4H-SiC (P63mc) with Mn on 1.56% of the Si sites (7.6×10²⁰ cm⁻³) (periodic array of neutral dopants, site beside 4 C (quasi-cubic), at the undoped r2SCAN lattice, site symmetry 3m, no spin-orbit coupling) was studied in LAK on r²SCAN geometries (remark: not checked against measurements; another form is close in energy, and other methods may prefer it), where its theoretical mean energy of the minority-spin Mn d level in the gap (above the valence band edge) equals 3.05 eV, its theoretical bottom of the minority-spin Mn d level in the gap (above the valence band edge) equals 2.91 eV, its theoretical top of the minority-spin Mn d level in the gap (above the valence band edge) equals 3.23 eV, its filling of the minority-spin Mn d level in the gap equals 0.0 % and its share on Mn of the minority-spin Mn d level in the gap equals 75 %.